Calculated properties

compound  space group  case  functional  remark  formation energy [eV per atom]
tetragonal Ba4PbTi5O15  P4/mmm, #123  -  WC  doubtful: it includes the strain energy of another functional's geometry  -3.01
Fe2MoO6  P42/mnm  -  PBE+U  -  -1.82
monoclinic PtIr2CoSi4  Pm, #6  -  GGA-PBE  doubtful: it includes the strain energy of another functional's geometry  -0.65
monoclinic Sb4O4SeTe  C2/m, #12  -  GGA-PBE  -  -0.83
monoclinic BaSb2  C2/m, #12  -  SCAN  doubtful: it includes the strain energy of another functional's geometry  -0.77
Na3SI  Pm-3m  started as R32  PBEsol+D3  -  -1.36
Ta2W3Re  Cmm2  -  RPBE  doubtful: it includes the strain energy of another functional's geometry  -0.01
trigonal Pb7Si  P3m1, #156  -  PET-MAD-S 1.6 (machine-learned potential)  -  0.28